Calculated properties

DD-PBE0 on HSE06 geometries run on wurtzite GaN (space group P63mc), interstitial W, charge +3, spin 1/2, about Cs symmetry, nucleus: Ga with 4 N at 1.88 to 2.10 Å and 1 Ga at 2.49 Å, 3.75 Å from the atom with the most spin, mean of 2 alike finished: e²qQ/h for ⁶⁹Ga = -47.0 MHz, net unpaired spin inside the atomic Voronoi polyhedron = 0.004 electrons